With SevenNet-0 (machine-learned potential), we obtain for monoclinic Bi4AsTe4I (C2/m) a lowest q = 0 optical phonon frequency ν_opt (minus sign if imaginary) of 11.73 cm⁻¹.
Calculations on TaNbAs2 (Imm2) with PBEsol yield a lowest q = 0 optical phonon frequency ν_opt (minus sign if imaginary) of 133.9 cm⁻¹.
Calculations on orthorhombic NbMoPd2Si2 (Pmn21) with PET-OMat-S (machine-learned potential) yield a lowest q = 0 optical phonon frequency ν_opt (minus sign if imaginary) of 104.9 cm⁻¹.
Calculations on Ag2CuSn (P21/m) with PET-MAD-S 1.6 (machine-learned potential) yield a lowest q = 0 optical phonon frequency ν_opt (minus sign if imaginary) of 62.04 cm⁻¹.
With MACE-MPA-0 (machine-learned potential), we obtain for InAuNiSn (P3m1) a lowest q = 0 optical phonon frequency ν_opt (minus sign if imaginary) of 82.59 cm⁻¹.
Calculations on InGaSb2 (Cm) with PET-OMat-S (machine-learned potential) yield a lowest q = 0 optical phonon frequency ν_opt (minus sign if imaginary) of 34.50 cm⁻¹.
With PET-OMat-S (machine-learned potential), we obtain for trigonal Ge7C (P3m1) a lowest q = 0 optical phonon frequency ν_opt (minus sign if imaginary) of 48.81 cm⁻¹.
With PET-OMat-S (machine-learned potential), we obtain for CrGeTe2 (Pnnm) a lowest q = 0 optical phonon frequency ν_opt (minus sign if imaginary) of -28.11 cm⁻¹.
With Stillinger-Weber (force field), we obtain for tetragonal Zn3STe2 (I-4m2) a lowest q = 0 optical phonon frequency ν_opt (minus sign if imaginary) of 74.92 cm⁻¹.
With PET-OMat-S (machine-learned potential), we obtain for Pb5S4Te (I4/m) a lowest q = 0 optical phonon frequency ν_opt (minus sign if imaginary) of -47.83 cm⁻¹.
With SevenNet-l3i5 (machine-learned potential), we obtain for orthorhombic HfZr2Ni3Al3 (Amm2) a lowest q = 0 optical phonon frequency ν_opt (minus sign if imaginary) of 90.80 cm⁻¹.
With PET-MAD-S 1.6 (machine-learned potential), we obtain for orthorhombic PtPdGeSi (Pmn21) a lowest q = 0 optical phonon frequency ν_opt (minus sign if imaginary) of 57.39 cm⁻¹.